Calculated properties

* intermetallic Nb5Al3 (space group Cmmm, No. 65): PET-MAD-S 1.6 (machine-learned potential) bulk modulus 140 GPa
* GaB2N2P (space group I-4m2, No. 119): DFT (PBEsol) bulk modulus 214 GPa
* Al4PN2Sb (space group P-4m2, No. 115): HSE06 hybrid DFT bulk modulus 115 GPa
* intermetallic SrPt3Ga2 (space group P6/mmm, No. 191): DFT (PBEsol) bulk modulus 144 GPa
* YMo2B6 (yttrium molybdenum boride) (space group P6/mmm, No. 191): MACE-MPA-0 (machine-learned potential) bulk modulus 231 GPa
* Co2SiGe3 (space group Pn-3m, No. 224): r2SCAN meta-GGA bulk modulus 142 GPa
* Pb2CdSe3 (lead cadmium selenide) (space group P-3m1, No. 164): PET-OMAD-S (machine-learned potential) bulk modulus 54 GPa
* Y2Se3 (yttrium selenide) (space group C2/m, No. 12): PET-OMat-S (machine-learned potential) bulk modulus 40 GPa